Computed values

| compound | symmetry | case | method | energy of the first N K-edge peak below the conduction band minimum (BSE) [eV] | N K-edge XLD [Mb] |
|---|---|---|---|---|---|
| AsN9 | P21/c | element: N, site: N2 | BSE on r2SCAN | 2.6 | 6.46 |